{"formula": "NH2/NH-terminated amorphous Si3N4 (4.3 NH2/nm², 4.3 NH/nm²)", "case": "reaction N-H* + MoO2Cl2 → N-MoO2Cl* + HCl at a full inhibitor layer of 1,2,4-triazole (bound by triazole + NH2* → C2H2N3* + NH3; 3.4 per nm²), in-plane cell area 1.16 nm², pressure of the gas 10 Pa", "xc": "transition-state theory on optB88-vdW//r²SCAN+rVV10", "remark": "not checked against measurements; its edge-sharing tetrahedra may be unusually reactive; one patch of a glass that a learned potential made; the slab has a lower form; with estimated vibrations", "Arrhenius activation energy of the reaction from the adsorbed state (400 °C) [eV]": 1.74, "log10 of the rate constant of the reaction from the adsorbed state in s⁻¹ (400 °C)": 0.2, "log10 of the reaction probability per collision (400 °C)": -8.0}
{"formula": "hydroxylated m-ZrO2(-111) with 4.5 × 10¹⁴ bridging OH/cm²", "case": "reaction O-H* + MoO2Cl2 → O-MoO2Cl* + HCl at a full inhibitor layer of ethanol (bound by EtOH + OH* → C2H5O* + H2O; 4.5 per nm²), less one molecule per cell,, in-plane cell area 1.33 nm², pressure of the gas 10 Pa", "xc": "transition-state theory on optB88-vdW//r²SCAN+rVV10", "remark": "not checked against measurements; a higher saddle may lie on the way; an unconfirmed saddle; with estimated vibrations", "Arrhenius activation energy of the reaction from the adsorbed state (400 °C) [eV]": 0.34, "log10 of the rate constant of the reaction from the adsorbed state in s⁻¹ (400 °C)": 10.7, "log10 of the reaction probability per collision (400 °C)": 0.0}
{"formula": "model SiOCH: methylated a-SiO2, 2.8 Si-CH3 nm⁻², 1.4 OH nm⁻²", "case": "reaction O-H* + Si2Cl6 → O-Si(SiCl3)Cl2* + HCl at a full inhibitor layer of (dimethylamino)trimethylsilane (bound by SiMe3(NMe2) + H* → SiC3H9* + C2H7N; 0.7 per nm²), in-plane cell area 1.45 nm², pressure of the gas 10 Pa", "xc": "transition-state theory on HSE06-D3(BJ)//r²SCAN+rVV10", "remark": "not checked against measurements; one patch of a glass that a learned potential made; the slab may have a lower form; with estimated vibrations", "Arrhenius activation energy of the reaction from the adsorbed state (400 °C) [eV]": 1.40, "log10 of the rate constant of the reaction from the adsorbed state in s⁻¹ (400 °C)": 1.1, "log10 of the reverse rate constant in s⁻¹ (400 °C)": 2.1, "Arrhenius activation energy of desorption of the gaseous product (400 °C) [eV]": 0.21, "log10 of the rate constant of desorption of the gaseous product in s⁻¹ (400 °C)": 12.8, "log10 of the reaction probability per collision (400 °C)": -11.8}
{"formula": "amorphous HfO2 with 6.7 OH per nm²", "case": "reaction O-H* + Hf(NMe2)4 → O-Hf(NMe2)3* + HNMe2 (Hf(NMe2)4 = tetrakis(dimethylamido)hafnium), 1.19 nm² cell, gas at 10 Pa", "xc": "transition-state theory on rev-vdW-DF2//r²SCAN+rVV10", "remark": "this method missed its lab check on sticking probabilities; a lower path may exist; includes a rearrangement of the surface; one patch of a glass that a learned potential made; with estimated vibrations", "Arrhenius activation energy of the reaction from the adsorbed state (250 °C) [eV]": 0.12, "log10 of the rate constant of the reaction from the adsorbed state in s⁻¹ (250 °C)": 10.9}
{"formula": "clean ruthenium (0001) surface", "case": "reaction Ru(dmbd)(CO)3 → Ru(dmbd)(CO)2* + CO* (Ru(dmbd)(CO)3 = tricarbonyl(2,3-dimethylbutadiene)ruthenium) at a full inhibitor layer of butanal (bound by butanal → C4H7O* + ½ H2; 3.8 per nm²), in-plane cell area 1.57 nm², pressure of the gas 10 Pa", "xc": "transition-state theory on r²SCAN+rVV10", "remark": "not checked against measurements; an unconfirmed saddle; the inhibitors move aside, over an unknown barrier; the top may be a constrained point on the way into the layer; with estimated vibrations", "Arrhenius activation energy of the reaction from the adsorbed state (250 °C) [eV]": 1.23, "log10 of the prefactor of the reaction from the adsorbed state in s⁻¹ (250 °C)": 11.7, "log10 of the rate constant of the reaction from the adsorbed state in s⁻¹ (250 °C)": -0.1, "log10 of the reverse rate constant in s⁻¹ (250 °C)": -1.8, "log10 of the forward rate per site in s⁻¹, ignoring the reverse reaction (250 °C)": -9.6}
{"formula": "amorphous Al2O3 with 7.2 OH per nm²", "case": "reaction O-H* + AlMe2(OiPr) → O-AlMe(OiPr)* + CH4 (AlMe2(OiPr) = isopropoxodimethylaluminium) at a full inhibitor layer of bis(dimethylamino)dimethylsilane (bound by SiMe2(NMe2)2 + H* → SiC4H12N* + C2H7N; 1.8 per nm²), 1.11 nm² cell, gas at 10 Pa", "xc": "transition-state theory on optB88-vdW//r²SCAN+rVV10", "remark": "not checked against measurements; one patch of a glass that a learned potential made; the slab has a lower form; with estimated vibrations", "Arrhenius activation energy of the reaction from the adsorbed state (250 °C) [eV]": 0.99, "log10 of the rate constant of the reaction from the adsorbed state in s⁻¹ (250 °C)": 3.6, "log10 of the reverse rate constant in s⁻¹ (250 °C)": -5.4, "log10 of the reaction probability per collision (250 °C)": 0.0}
{"formula": "clean C54-TiSi2(001)", "case": "reaction Si(nPr)(OMe)3 → Si(nPr)(OMe)2* + OMe* (Si(nPr)(OMe)3 = trimethoxy(propyl)silane), in-plane cell area 1.57 nm², pressure of the gas 10 Pa", "xc": "transition-state theory on r²SCAN+rVV10", "remark": "this method missed its lab check on sticking probabilities; a lower, reacted state exists; includes a rearrangement of the surface; the slab has a lower form", "Arrhenius activation energy of the reaction from the adsorbed state (250 °C) [eV]": 0.21, "log10 of the prefactor of the reaction from the adsorbed state in s⁻¹ (250 °C)": 11.9, "log10 of the rate constant of the reaction from the adsorbed state in s⁻¹ (250 °C)": 9.9, "log10 of the forward rate per site in s⁻¹, ignoring the reverse reaction (250 °C)": 4.3}
{"formula": "amorphous WO3 with an OH density of 4.1 nm⁻², as a model of native W oxide", "case": "reaction O-H* + Hf(NMe2)4 → O-Hf(NMe2)3* + HNMe2 (Hf(NMe2)4 = tetrakis(dimethylamido)hafnium) at a full inhibitor layer of (dimethylamino)trimethylsilane (bound by SiMe3(NMe2) + H* → SiC3H9* + C2H7N; 2.7 per nm²), less one molecule per cell,, in-plane cell area 1.46 nm², pressure of the gas 10 Pa", "xc": "transition-state theory on HSE06-D3(BJ)//r²SCAN+rVV10", "remark": "not checked against measurements; from a constrained structure, not a true saddle; its electronic state is in doubt; may be too low, as electrons probably enter the slab's coarsely sampled conduction band; one patch of a glass that a learned potential made; the top may be a constrained point on the way into the layer; with estimated vibrations", "Arrhenius activation energy of the reaction from the adsorbed state (250 °C) [eV]": 1.80, "log10 of the rate constant of the reaction from the adsorbed state in s⁻¹ (250 °C)": -7.7, "log10 of the reverse rate constant in s⁻¹ (250 °C)": 3.6, "log10 of the reaction probability per collision (250 °C)": -19.5}
{"formula": "bare W(110)", "case": "reaction MoOCl4 → MoOCl3* + Cl* at a full inhibitor layer of butylphosphonic acid (bound by BuPO3H2 → PC4H10O3* + ½ H2; 5.4 per nm²), less one molecule per cell,, 1.48 nm² cell, gas at 10 Pa", "xc": "transition-state theory on optB88-vdW//r²SCAN+rVV10", "remark": "not checked against measurements; each molecule is taken to wait as the bound ion; the adsorbed precursor is ionized, so this holds only at about one per cell; the inhibitors move aside, over an unknown barrier; the reference layer relaxed to a lower form; with estimated vibrations", "Arrhenius activation energy of the reaction from the adsorbed state (400 °C) [eV]": 1.28, "log10 of the rate constant of the reaction from the adsorbed state in s⁻¹ (400 °C)": 2.3, "log10 of the forward rate per site in s⁻¹, ignoring the reverse reaction (400 °C)": 2.3}
{"formula": "clean copper (111) surface", "case": "reaction Hf(NEtMe)4 → C12H31HfN4* + H* (by C-H scission; Hf(NEtMe)4 = tetrakis(ethylmethylamido)hafnium) at a full inhibitor layer of acetic acid (bound by AcOH → C2H3O2* + ½ H2; 6.7 per nm²), less one molecule per cell,, in-plane cell area 1.48 nm², pressure of the gas 10 Pa", "xc": "transition-state theory on r²SCAN+rVV10", "remark": "not checked against measurements; an unconfirmed saddle; the inhibitors move aside, over an unknown barrier; with estimated vibrations", "Arrhenius activation energy of the reaction from the adsorbed state (250 °C) [eV]": 1.22, "log10 of the prefactor of the reaction from the adsorbed state in s⁻¹ (250 °C)": 12.4, "log10 of the rate constant of the reaction from the adsorbed state in s⁻¹ (250 °C)": 0.7, "log10 of the reaction probability per collision (250 °C)": -13.3}
{"formula": "amorphous Ta2O5 with 4.7 OH per nm², carrying the product of O-H* + Ru(dmbd)(CO)3 → O-Ru(CO)3(dmbd·H)*", "case": "reaction Ru(CO)3(dmbd·H)* + H2 → RuH(CO)3* + dmbd·H2, in-plane cell area 1.27 nm², pressure of the gas 10 Pa", "xc": "transition-state theory on optB88-vdW//r²SCAN+rVV10", "remark": "not checked against measurements; a higher saddle may lie on the way; one patch of a glass that a learned potential made; the precursor's own reaction is doubtful; the slab has a lower form", "Arrhenius activation energy of the reaction from the adsorbed state (250 °C) [eV]": 0.79, "log10 of the rate constant of the reaction from the adsorbed state in s⁻¹ (250 °C)": 3.0, "log10 of the reverse rate constant in s⁻¹ (250 °C)": 6.0, "log10 of the reaction probability per collision (250 °C)": -9.0}
{"formula": "amorphous Si2N2O slab bearing NH2 (1.7 nm⁻²), OH (3.4 nm⁻²) and NH (3.4 nm⁻²)", "case": "reaction N-H* + BCl3 → N-BCl2* + HCl, in-plane cell area 1.18 nm², pressure of the gas 10 Pa", "xc": "transition-state theory on rev-vdW-DF2//r²SCAN+rVV10", "remark": "this method missed its lab check on sticking probabilities; includes a surface proton's move; its edge-sharing tetrahedra may be unusually reactive; one patch of a glass that a learned potential made; the slab has a lower form; with estimated vibrations", "Arrhenius activation energy of the reaction from the adsorbed state (250 °C) [eV]": 0.64, "log10 of the rate constant of the reaction from the adsorbed state in s⁻¹ (250 °C)": 7.1}
{"formula": "clean molybdenum (110) surface", "case": "reaction MoOF4 → MoOF3* + F* at a full inhibitor layer of aniline (bound by aniline → C6H6N* + ½ H2; 2.6 per nm²), in-plane cell area 1.54 nm², pressure of the gas 10 Pa", "xc": "transition-state theory on optB88-vdW//r²SCAN+rVV10", "remark": "not checked against measurements; each molecule is taken to wait as the bound ion; its electronic state is in doubt; the adsorbed precursor is ionized, so this holds only at about one per cell; the inhibitors move aside, over an unknown barrier; the top may be a constrained point on the way into the layer; with estimated vibrations", "Arrhenius activation energy of the reaction from the adsorbed state (400 °C) [eV]": 1.23, "log10 of the rate constant of the reaction from the adsorbed state in s⁻¹ (400 °C)": 2.8, "log10 of the forward rate per site in s⁻¹, ignoring the reverse reaction (400 °C)": 2.3}
{"formula": "TiN (100), bare", "case": "reaction [C4H10O3P]* + Ru(dmbd)(CO)3 → [C4H10O3P]Ru(dmbd)(CO)2* + CO (Ru(dmbd)(CO)3 = tricarbonyl(2,3-dimethylbutadiene)ruthenium) at a full inhibitor layer of butylphosphonic acid (bound by BuPO3H2 → PC4H10O3* + ½ H2; 5.6 per nm²), in-plane cell area 1.78 nm², pressure of the gas 10 Pa", "xc": "transition-state theory on r²SCAN+rVV10", "remark": "not checked against measurements; from a constrained structure, not a true saddle; with estimated vibrations", "Arrhenius activation energy of the reaction from the adsorbed state (250 °C) [eV]": 7.26, "log10 of the prefactor of the reaction from the adsorbed state in s⁻¹ (250 °C)": 11.1, "log10 of the rate constant of the reaction from the adsorbed state in s⁻¹ (250 °C)": -58.9, "log10 of the reaction probability per collision (250 °C)": -74.2}
{"formula": "Cl-terminated Si(100)-(2×1), one Cl per surface dimer atom", "case": "reaction Cl* + BuSH → SBu* + HCl (BuSH = butanethiol), in-plane cell area 1.18 nm², pressure of the gas 10 Pa", "xc": "transition-state theory on optB88-vdW//r²SCAN+rVV10", "remark": "r2SCAN+rVV10 missed its lab check on sticking probabilities; the saddle covers only part of the step", "Arrhenius activation energy of the reaction from the adsorbed state (250 °C) [eV]": 0.67, "log10 of the rate constant of the reaction from the adsorbed state in s⁻¹ (250 °C)": 4.4, "log10 of the reverse rate constant in s⁻¹ (250 °C)": 10.4, "log10 of the reaction probability per collision (250 °C)": -8.6}
{"formula": "Cu2O(100) with 5.6×10¹⁴ cm⁻² bridging OH (copper native oxide model)", "case": "reaction O-H* + MoCp2H2 → O-MoH2(C5H5)* + CpH (with that O pulled off the surface; MoCp2H2 = bis(cyclopentadienyl)dihydridomolybdenum), in-plane cell area 1.43 nm², pressure of the gas 10 Pa", "xc": "transition-state theory on optB88-vdW//r²SCAN+rVV10", "remark": "r2SCAN+rVV10 missed its lab check on sticking probabilities; with estimated vibrations", "Arrhenius activation energy of the reaction from the adsorbed state (250 °C) [eV]": 1.83, "log10 of the rate constant of the reaction from the adsorbed state in s⁻¹ (250 °C)": -5.5, "log10 of the reaction probability per collision (250 °C)": -13.5}
{"formula": "clean cobalt (0001) surface", "case": "reaction Ru(EtCp)2 → C14H17Ru* + H* (by C-H scission; Ru(EtCp)2 = bis(ethylcyclopentadienyl)ruthenium) at a full inhibitor layer of acetylacetone (enol) (bound by Hacac → C5H7O2* + ½ H2; 2.7 per nm²), in-plane cell area 1.47 nm², pressure of the gas 10 Pa", "xc": "transition-state theory on r²SCAN+rVV10", "remark": "not checked against measurements; the inhibitors move aside, over an unknown barrier; with estimated vibrations", "Arrhenius activation energy of the reaction from the adsorbed state (250 °C) [eV]": 2.55, "log10 of the prefactor of the reaction from the adsorbed state in s⁻¹ (250 °C)": 13.1, "log10 of the rate constant of the reaction from the adsorbed state in s⁻¹ (250 °C)": -11.5, "log10 of the reverse rate constant in s⁻¹ (250 °C)": -0.5, "log10 of the reaction probability per collision (250 °C)": -23.4}
{"formula": "dimerized (100) face of Si0.5Ge0.5 (2×1 reconstruction, every dimer atom singly H-terminated)", "case": "reaction Ge-H* + SiHCl3 → Ge-Cl* + SiH2Cl2, in-plane cell area 1.22 nm², pressure of the gas 10 Pa", "xc": "transition-state theory on ωB97M-V//r²SCAN+rVV10", "remark": "r2SCAN+rVV10 missed its lab check on sticking probabilities; one random arrangement of the alloy", "Arrhenius activation energy of the reaction from the adsorbed state (250 °C) [eV]": 1.57, "log10 of the rate constant of the reaction from the adsorbed state in s⁻¹ (250 °C)": -2.8, "log10 of the reverse rate constant in s⁻¹ (250 °C)": -0.4, "log10 of the reaction probability per collision (250 °C)": -15.9}